{"compound": "MgTiO2", "space_group": "R3m", "system": "temperature: 300", "method": "DFT-r2SCAN", "lattice thermal conductivity enhancement on isotopic purification at room temperature (r2SCAN) [%]": 19.1}